Computed values

Task: estimate the r²SCAN+rVV10 result for Hg10GeTcSe4S8 (1-21) [P1, triclinic].
Answer: surface energy 0.34 J/m²

Task: estimate the r2SCAN result for Ga2AlN3 (100) [I-4m2, tetragonal].
Answer: ionization potential (IP) 5.88 eV